DFT results

## subsurface interstitial N under the Ni/Si-terminated NiSi(010) surface, axes b < a < c, the most weakly bound atom of an adsorbed layer of 10.4 N atoms/nm² (6 per cell), with the others left on the surface, most stable site 2.15 to 4.3 Å deep
rev-vdW-DF2 results
maximum host-atom displacement induced by all N atoms in the cell: 1.11 angstrom
substrate deformation energy per supercell caused by all its N atoms: 4.30 eV

## barrier-top configuration for B diffusion into stepped Rh(211), between the most stable absorbed states of B at depths ≤ 2.15 Å and 2.15–4.3 Å, at 1.4 atoms/nm²
rev-vdW-DF2 results
largest host-lattice atomic displacement u_max: 0.85 angstrom
energy cost of distorting the host lattice: 2.22 eV